First-principles data

| Crystal | Space group | Case | Method | Remark | m_e* [mₑ] |
|---|---|---|---|---|---|
| monoclinic VNiSbO6 | Cc | - | DFT-PBEsol | not the ground state; doubtful: the gap is so narrow that the bands may be inverted | 2.20 |
| monoclinic ZrSiC2 | Cm | - | DFT-PBEsol | - | 0.61 |
| orthorhombic BiAgLi2 | Cmcm | - | DFT-r2SCAN | - | 0.20 |
| HfZrSnGeO8 | Pm | - | DFT-PBEsol | - | 0.38 |
| hexagonal AlGaIn2O6 | P-6m2 | - | DFT (LDA) | - | 0.22 |
| cubic perovskite BZO | - | - | TASK | - | 0.52 |
| WMo3O12 | - | sheet, -2% biaxial strain in its plane | DFT-PBE | - | 0.51 |
| rhombohedral magnesium germanium nitride (MgGeN2) | R3m | - | DFT (LDA) | - | 0.14 |
| MgLaInO4 | I4mm | on the lattice of MgLaYO4 | DFT-PBEsol | - | 0.26 |
| orthorhombic VScPb2O6 | Amm2 | on the lattice of Pb2ScNbO6 | DFT-r2SCAN | - | 1.85 |
| SnGe3O8 | P2 | - | optB88-vdW | - | 0.17 |
| monoclinic Zr2SbAs3S12 | Pm | - | DFT-PBE | - | 0.75 |